{"compound": "orthorhombic Zr4TaMoC2N2", "space_group": "Pmma, orthorhombic", "method": "r2SCAN", "average volume per atom [Å³ per atom]": 13.6}
{"compound": "orthorhombic CaF2 (calcium fluoride)", "space_group": "Pnma, orthorhombic", "method": "r2SCAN+rVV10", "E_f [eV atom⁻¹]": -4.26, "experiment": "CaF2 (Fm-3m): formation enthalpy = -1219.6 kJ/mol"}
{"compound": "monoclinic Li3TaSe4 (lithium tantalum selenide)", "space_group": "C2/c, monoclinic", "system": "(010) slab", "method": "r2SCAN+rVV10", "IP [eV]": 5.87}
{"compound": "trigonal NiCoTe2 (nickel cobalt telluride)", "space_group": "P-3m1, trigonal", "system": "(10-11) slab", "method": "r2SCAN", "surface energy per unit area [J m⁻²]": 0.37}
{"compound": "GdAgHg7Cd3Te4Se8", "space_group": "P1", "method": "r2SCAN+rVV10", "mass density [g/cm^3]": 7.02, "energy relative to competing phases [meV/atom]": 98, "cohesion energy [eV atom⁻¹]": 2.43}
{"compound": "rhombohedral AuInS2 (gold indium sulfide)", "space_group": "R-3m, rhombohedral", "method": "HSE06", "calculated band gap [eV]": 1.82}
{"compound": "cubic MgRh3B (magnesium rhodium boride)", "space_group": "Pm-3m, cubic", "system": "(110) slab", "method": "r2SCAN+rVV10", "workfunction [eV]": 4.50}
{"compound": "RbSc4TaB8O2", "space_group": "R-3m", "method": "r2SCAN+rVV10", "E_f [eV atom⁻¹]": -1.41}
{"compound": "tetragonal Sc5RuS4 (scandium ruthenium sulfide)", "space_group": "I4/m, tetragonal", "method": "r2SCAN", "mass density [g/cm^3]": 4.08, "energy relative to competing phases [meV/atom]": 133, "cohesion energy [eV atom⁻¹]": 5.50, "total DOS at the Fermi energy [per eV per atom]": 0.63}
{"compound": "vaterite-type LuBO3", "space_group": "C2/c, monoclinic", "method": "r2SCAN", "mass density [g/cm^3]": 7.44, "energy relative to competing phases [meV/atom]": -42, "cohesion energy [eV atom⁻¹]": 7.14, "experiment": "LuBO3 (phase not stated): density = 6.9 g/cm³"}
{"compound": "monoclinic BeSiAsP", "space_group": "Cc, monoclinic", "method": "r2SCAN", "calculated band gap [eV]": 1.35}
{"compound": "hexagonal intermetallic Rb2Na(11-21) surface", "space_group": "P63/mmc, hexagonal", "method": "r2SCAN+rVV10", "remark": "perhaps lowered by a distortion", "surface energy per unit area [J m⁻²]": 0.10}
{"compound": "cubic Zr4Zn2N (zirconium zinc nitride)", "space_group": "Fd-3m, cubic", "system": "neutral nitrogen vacancy", "method": "r2SCAN", "vacancy-induced change in total magnetic moment [μ_B]": 0.00}
{"compound": "monoclinic Sr5O2(AsO3)(AsO4)", "space_group": "P21, monoclinic", "method": "HSEsol", "calculated smallest direct gap [eV]": 4.21, "mass density [g/cm^3]": 4.59, "energy relative to competing phases [meV/atom]": 53}
{"compound": "Mg3HfO2(BO3)2", "space_group": "P21/c", "system": "(101) surface", "method": "r2SCAN+rVV10", "surface energy per unit area [J m⁻²]": 1.10}
{"compound": "NaCoTiO4", "space_group": "Pmmn", "method": "HSE06", "calculated smallest direct gap [eV]": 3.75}